r2SCAN+rVV10 run on BaCdBiAs in I4/mmm finished: solar absorption efficiency of a flat surface = 52 %, −ε1/ε2 at 555 nm = 0.00, reflectance (555 nm) = 28 %, T_vis (daylight, 10 nm thick film) = 51 %, variation of reflectance R with polarisation at 555 nm = 11 points, intermediate-to-maximum principal plasma frequency ratio = 1